Calculated properties

A Si interstitial (Si_i) in 4H-SiC (P63mc) (4H polytype, charge +2, atom: Si with 3 C at 1.86 Å and 6 Si at 2.30 to 2.36 Å, part of the defect) was studied in PBEsol ΔSCF on r2SCAN geometries (remark: such values missed their lab check; the frozen core may make Si's shifts 10 to 20% too large), where its Si 2p XPS chemical shift vs. the mean of all silicon sites in the defect-free crystal equals 0.85 eV. the gas-phase reaction Al(N(CH3)2)F2 → AlHF2 + CH3NCH2 was studied in ωB97M(2)//PBE0-D3(BJ) (remark: not checked against measurements), where its ΔH_rxn at 298 K equals 175.1 kJ mol⁻¹. Within a collision-limit estimate on CCSD(T)//PBE0-D3(BJ) with Lindemann falloff, the gas-phase reaction SiH3N(C(CH3)(NCH3))(CH3) → SiH3NC(CH3)(NCH3) + CH3 (remark: not checked against measurements; a species has a lower, rearranged form) is found to have a log10 of an upper bound on the rate constant in s⁻¹ at 300 °C, in 100 Pa of N2 of -12.0. The etch step (*Si)2(*SiBr)SiBr + H2O(g) → (*Si)2SiBr(OH) + *SiHBr (H2O breaking the Si-Si dimer bond) on dimerized Si(100)-(2×1) with one terminal Si-Br bond per dimer atom (A_cell = 1.18 nm²) was studied in RPBE//r2SCAN+rVV10 (remark: r2SCAN+rVV10 missed its lab check on barriers), where its energy barrier from the adsorbed reactants to the transition state equals 2.32 eV, its transition state energy ETS referenced to the free reactants equals 2.35 eV and its reverse barrier equals 1.29 eV. the gas-phase dissociative electron attachment e⁻ + GeH2(OH) → GeH2⁻ + OH was studied in ωB97M-V//ωB97X-D3(BJ) (remark: not checked against measurements), where its 0 K thermochemical threshold energy equals 2.06 eV. Within optB86b-vdW on r2SCAN geometries, Pt on the Al site (PtAl) in Al2Cu (I4/mcm) (rich limits from the elemental reference phases or the onset of spontaneous vacancy formation, neglecting secondary compound phases) (remark: not checked against measurements) is found to have a dissolution energy of Pt from bulk Pt (Cu-rich) of -0.94 eV and a dissolution energy of Pt from bulk Pt (Al-rich) of -0.71 eV. The model's 3 O atoms bonded to one Si and one Zr in the amorphous SiO2 on the channel's upper face in a stack of Hf0.5Zr0.5O2/SiO2/Si(001) was studied in PBEsol on HSE06 geometries (remark: atoms' shifts narrowly missed their lab check; one small model of the interface), where its mean O 1s binding energy shift in the initial-state approximation with respect to the average line position within the amorphous SiO2 on top of the channel equals -0.59 eV, its lowest O 1s binding energy shift in the initial-state approximation with respect to the average line position within the amorphous SiO2 on top of the channel equals -0.94 eV and its maximum initial-state contribution to the O 1s chemical shift with respect to the interior average of the amorphous SiO2 on the channel's upper surface equals -0.40 eV. Within r2SCAN+rVV10, the etch step (*Ge)(*GeCl)(*Si)SiCl + Cl(g) → (*Ge)(*Si)SiCl2 + *GeCl• (Cl• breaking the Si-Ge dimer bond, from the Si side) on Si0.5Ge0.5(100)-(2×1) slab with every dimer atom bonded to a single Cl (1.22 nm² slab cell) (remark: one random arrangement of the alloy) is found to have a new Si–Cl bond length in the product of 2.07 Å. Within LC-ωPBE-D3(BJ)/SMD//B3LYP-D4, the H3O⁺-assisted cleavage of the Si–N bond of Si(NH2)2F-NHSiH3 (a Si3N4 model cluster) by H3PO4 in water (associative mechanism, 3 additional explicit waters, preformed etchant complex at 1 mol/L) (remark: this method missed its lab check; the change with temperature is unreliable; probably overstates the barrier, as another protonated group would leave first; ωB97M-V's Si-N barriers are far below those from measured etch rates) is found to have a log10 of the reaction rate per bond in 1/s from the Eyring equation at 80 °C with the preassociated etchant complex at 1 M of 5.4 and a log10 of the reaction rate per bond in 1/s from the Eyring equation at 160 °C with the preassociated etchant complex at 1 M of 6.9. Within r2SCAN+rVV10//rev-vdW-DF2, the reaction cyclo[CCHCHCHCH]* → CHCHCHCHC* on Si-terminated C54-TiSi2(111) (remark: not checked against measurements; the surface itself rearranges) is found to have a reaction energy E_rxn, non-interacting separate adsorbates of -0.05 eV. non-polar orthorhombic (Pbcn) Hf0.5Zr0.5O2 with S on 3.12% of the anion sites (unstressed, disorder represented by a single Hf16Zr16O62S2 quasirandom cell) was studied in DFT (PBEsol) (remark: not checked against measurements), where its calculated band-gap energy (counting any defect levels) equals 3.1 eV. HCOO* on Cl-precovered Rh(111), 6.0 Cl nm⁻² (slab cell with a surface area of 1.01 nm²) was studied in r2SCAN+rVV10//rev-vdW-DF2 (remark: the same calculation in rev-vdW-DF2 missed its lab check on clean surfaces; the slab's lower magnetic state isn't used), where its formation energy w.r.t. H2O(g) + CH4(g) + H2(g) equals 1.50 eV and its coverage-induced change in adsorption energy from the clean surface (positive if weaker) equals 0.33 eV. Within ωB97M-V//ωB97X-D3(BJ), gaseous CHF2CHF2 (name: 1,1,2,2-tetrafluoroethane) is found to have an adiabatic IE of 11.41 eV. gaseous SeO2(OH) (name: hydroxodioxoselenium) was studied in B2GP-PLYP-D3(BJ)//ωB97X-D3(BJ) (remark: not checked against measurements), where its vertical ionization energy equals 11.61 eV, its adiabatic IE equals 10.22 eV, its EA_vert equals 3.42 eV, its adiabatic electron affinity (EA_a) equals 3.94 eV and its vertical detachment energy of the anion equals 4.25 eV. Within DFT (r2SCAN), a Zn atom (bonded to 4 O; 2.43 Å from the defect) at interstitial H (charge -1; as a hydroxyl; nearest metals Ga at 2.2 Å, Zn at 2.4 Å, In at 2.7 Å, Ga at 2.8 Å and Zn at 2.9 Å) in underdense amorphous InGaZnO4 of density 5.53 g/cm³ (remark: such values missed their lab check; a learned potential made the glass; metals trap two of the electrons, and in HSE06 such forms are almost never as stable as charge +1; includes a lasting rearrangement of the glass) is found to have a ⁶⁷Zn quadrupole coupling constant (C_Q) of 35.7 MHz and an electric-field-gradient (EFG) asymmetry η of 0.42. NH2* → NH* + H* on Pt(111) was studied in r2SCAN+rVV10//rev-vdW-DF2 (remark: not checked against measurements), where its reaction energy E_rxn, non-interacting separate adsorbates equals -0.23 eV. Within PBEsol ΔSCF on r2SCAN+rVV10 geometries, an F atom (in C5HF6O2; bonded to C, and to Hf of the surface) of reacted hexafluoroacetylacetone (enol) (split into C5HF6O2 (on Hf) and H (on O)) on bare monoclinic HfO2(-111) (coverage 0.76 per nm²) (remark: its lab check passed, but had no case like this; other products may be lower) is found to have a F 1s core-electron binding energy (CEBE) from the adsorbate-free substrate's vacuum level on a scale anchored to one measured line of 693.64 eV. inward diffusion of O at the Si-terminated IrSi(011) surface (axes b < a < c, 1.3 O atoms/nm², from its most stable site up to 2.15 Å deep to that 2.15 to 4.3 Å deep) was studied in RPBE + harmonic transition-state theory on rescaled rev-vdW-DF2 geometries and vibrations (remark: not checked against measurements), where its lg(k/s⁻¹) at 200 °C equals 4.2, its lg(k/s⁻¹) at 300 °C equals 5.8 and its lg(k/s⁻¹) at 400 °C equals 6.9. Within PBE0-D3(BJ)/SMD//B3LYP-D4, the H3O⁺-assisted cleavage of the Si–N bond of Si(NHSiH3)2(NH2)-NH2 (a Si3N4 model cluster) by HF in water (associative mechanism, 3 additional explicit waters, preformed etchant complex at 1 mol/L) (remark: this method missed its lab check) is found to have a Gibbs free energy of the reactant complex relative to the separated reactants at 25 °C of -33.6 kJ mol⁻¹, a Gibbs free energy of the first transition state (Si-F bond formation and 2 H transfers) relative to the separated reactants at 25 °C of -12.2 kJ mol⁻¹, a G(first intermediate, adduct) − G(separated reactants) at 25 °C of -58.9 kJ mol⁻¹, a relative Gibbs energy of the adduct INT2 (25 °C, separated reactants as zero) of -98.2 kJ mol⁻¹ and a ΔG of the product complex vs. separated reactants (25 °C) of -141.6 kJ mol⁻¹. ring-opening of surface-bound cyclo[C(C)CCHCHCH] into CHCHCHC(C)C* on the nickel/silicon-terminated (111) facet of NiSi was studied in optB88-vdW//rev-vdW-DF2 (remark: not checked against measurements; the surface itself rearranges), where its reaction energy E_rxn, non-interacting separate adsorbates equals 1.00 eV. Y-substituted GaN in the layered hexagonal phase, kept flat, with Y at 16.7% cation-site occupancy (epitaxially strained to the (0001) plane of the wurtzite phase at -1% biaxial strain, single Ga40Y8N48 SQS) was studied in r2SCAN+rVV10, where its V/N_cation equals 24.28 Å3, its ratio of lattice constants c/a equals 1.631 and its in-plane film stress, averaged over the two in-plane directions (tensile > 0) equals -17.4 GPa. Within rev-vdW-DF2, the elementary step CH3CC* + O* → CH2CC* + OH* on Cu(111) is found to have a C–H distance in the transition state, breaking bond of 1.46 Å, a H-O bond length in the transition state (forming bond) of 1.18 Å, a TS imaginary mode frequency with a frozen slab (absolute value) of 1178 cm⁻¹, a net charge on the adsorbate at the saddle point (Bader partitioning) of -1.27 e and a ZPE difference between transition state and initial state of -0.15 eV. A C atom (bonded to 3 H and N; one of 3 alike) of intact adsorbed NMe3 on clean NiAl(110) surface (areal coverage of 1.08 per square nanometer) was studied in r2SCAN ΔSCF on r2SCAN+rVV10 geometries (remark: its lab check passed, but had no case like this; the hole is probably overscreened in this small cell), where its C 1s core-level binding energy relative to EF (calibrated against one experimental peak) equals 286.01 eV. An O atom (bonded to 3 Si at 1.77 to 1.96 Å; 2.0 Å from the defect's centre; 1.0 Å into the amorphous SiO2 from the Si/SiO2 interface at the channel's upper face) at a Si dangling bond (backed by three Si, a centre of the Pb family) (charge +1; 0.5 Å into the Si from the Si/SiO2 interface at the channel's upper face) in a stack of HfO2/SiO2 on Si(110) was studied in hybrid DFT (HSE06) (remark: one small model of the interface), where its IAO partial charge on O in the ground state equals -0.82 e.